| Crystal | Symmetry | Method | Remark | Mixing energy relative to Hf₃TaS₂Se₆ and Hf₃TaS₂Te₆ in the P2/m structure [meV/atom] |
|---|---|---|---|---|
| monoclinic Hf₃TaS₂Te₃Se₃ | Pm, no. 6 | LDA | doubtful: it includes the strain energy of another functional's geometry | 8.402 |